RPBE+D3 run on HgFI (P-4m2, #115) (remark: doubtful: it includes the strain energy of another functional's geometry) finished: E_f = -0.77 eV/atom
r²SCAN run on Ge2PBr, nanosheet, biaxially strained in plane by +1.2% finished: calculated energy gap = 1.24 eV